Computed values

Crystal  System  Functional  Remark  Result
isolated neutral Zr–Tl diatomic system  lowest electronic state found, spin-unrestricted  scalar-relativistic MP2  unlike r2SCAN's  number of spin-up minus spin-down electrons with the atoms 2 Å apart 5
isolated neutral N–Nb diatomic system  lowest electronic state found, spin-unrestricted  scalar-relativistic LDA  unlike r2SCAN's  number of spin-up minus spin-down electrons with the atoms 0.5 Å apart 0.00; number of spin-up minus spin-down electrons with the atoms 0.8 Å apart 2; number of spin-up minus spin-down electrons with the atoms 0.9 Å apart 2; number of spin-up minus spin-down electrons with the atoms 1 Å apart 2
isolated neutral S–Cs diatomic system  lowest electronic state found, spin-unrestricted  scalar-relativistic r²SCAN  -  number of spin-up minus spin-down electrons with the atoms 0.8 Å apart 3; number of spin-up minus spin-down electrons with the atoms 0.9 Å apart 3; number of spin-up minus spin-down electrons with the atoms 1 Å apart 1; number of spin-up minus spin-down electrons with the atoms 1.1 Å apart 1; number of spin-up minus spin-down electrons with the atoms 1.2 Å apart 1; number of spin-up minus spin-down electrons with the atoms 1.3 Å apart 1
isolated neutral Ca–Pd diatomic system  lowest electronic state found, spin-unrestricted  scalar-relativistic MP2  unlike r2SCAN's  number of spin-up minus spin-down electrons with the atoms 0.4 Å apart 2; number of spin-up minus spin-down electrons with the atoms 0.45 Å apart 2
isolated neutral Nb–Ag diatomic system  lowest electronic state found, spin-unrestricted  scalar-relativistic r²SCAN  -  number of spin-up minus spin-down electrons with the atoms 0.8 Å apart 4; number of spin-up minus spin-down electrons with the atoms 0.9 Å apart 4; number of spin-up minus spin-down electrons with the atoms 1 Å apart 4; number of spin-up minus spin-down electrons with the atoms 1.1 Å apart 4; number of spin-up minus spin-down electrons with the atoms 1.2 Å apart 4; number of spin-up minus spin-down electrons with the atoms 1.3 Å apart 4
isolated neutral Ne–Xe diatomic system  lowest electronic state found, spin-unrestricted  scalar-relativistic r²SCAN  -  number of spin-up minus spin-down electrons with the atoms 0.2 Å apart 2; number of spin-up minus spin-down electrons with the atoms 0.25 Å apart 2; number of spin-up minus spin-down electrons with the atoms 0.3 Å apart 2; number of spin-up minus spin-down electrons with the atoms 0.35 Å apart 2; number of spin-up minus spin-down electrons with the atoms 0.4 Å apart 2; number of spin-up minus spin-down electrons with the atoms 0.45 Å apart 2
an isolated pair of neutral S and V atoms  lowest electronic state found, spin-unrestricted  scalar-relativistic LDA  unlike r2SCAN's  number of spin-up minus spin-down electrons with the atoms 0.2 Å apart 1; number of spin-up minus spin-down electrons with the atoms 0.8 Å apart 1; number of spin-up minus spin-down electrons with the atoms 0.9 Å apart 1; number of spin-up minus spin-down electrons with the atoms 1 Å apart 3; number of spin-up minus spin-down electrons with the atoms 1.1 Å apart 3; number of spin-up minus spin-down electrons with the atoms 1.3 Å apart 1
an isolated pair of neutral As and I atoms  lowest electronic state found, spin-unrestricted  scalar-relativistic r²SCAN  spin-contaminated, so the true ground state's may differ  number of spin-up minus spin-down electrons with the atoms 0.35 Å apart 0.00; number of spin-up minus spin-down electrons with the atoms 0.4 Å apart 0.00
an isolated pair of neutral Fe and Ga atoms  lowest electronic state found, spin-unrestricted  scalar-relativistic LDA  unlike r2SCAN's  number of spin-up minus spin-down electrons with the atoms 1.2 Å apart 1
isolated neutral Cr–Te diatomic system  lowest electronic state found, spin-unrestricted  scalar-relativistic ωB97M-V  unlike r2SCAN's  number of spin-up minus spin-down electrons with the atoms 0.3 Å apart 2; number of spin-up minus spin-down electrons with the atoms 0.45 Å apart 2; number of spin-up minus spin-down electrons with the atoms 1.5 Å apart 4; number of spin-up minus spin-down electrons with the atoms 1.6 Å apart 2
an isolated pair of neutral Ca and Xe atoms  lowest electronic state found, spin-unrestricted  scalar-relativistic ωB97M-V  unlike r2SCAN's  number of spin-up minus spin-down electrons with the atoms 1.2 Å apart 2; number of spin-up minus spin-down electrons with the atoms 1.3 Å apart 2
isolated neutral Ar–Xe diatomic system  lowest electronic state found, spin-unrestricted  scalar-relativistic PBE0  unlike r2SCAN's  number of spin-up minus spin-down electrons with the atoms 1.3 Å apart 0.00